(101̄2)-oriented CaMg₂Sb₂ surface (space group P3̄m1), outermost layer Sb, subsurface Mg
functional: r2SCAN+rVV10
γ_surf: 0.76 J/m²

LaPd2Si2 (space group I4/mmm), (103) surface, ending in Pd over Si
functional: r²SCAN
γ_surf: 1.18 J/m²